We ran r2SCAN+rVV10 on the band of the symmetric C-H stretch of CH3 bonded to O (3 modes per cell) at the reacting site after the step O-H* + Si(nPr)(OMe)3 → O-Si(OMe)3* + C3H8 on amorphous SiO2 with 4.1 OH/nm² (simulation cell of 1.5 nm²) (remark: one small patch, and a learned potential made the glass; the product may have lower forms) and found that its average bond length for the stretching mode is 1.093 Å and its interatomic force constant along the bond axis, from the Cartesian Hessian is 29.9 eV/Å².

When a C atom (bonded to 3 H and C; one of 6 alike) of intact adsorbed 2,2,6,6-tetramethyl-3,5-heptanedione (enol) on Ru(0001)-p(2×2)-O (θ = 1/4, hcp sites) (surface coverage 0.57 nm⁻²) is calculated with r2SCAN+rVV10, the C-H bond distance is 1.09 Å, the C–C bond length is 1.53 Å and the height above the topmost non-hydrogen atom of the adsorbate-free surface is 2.9 Å.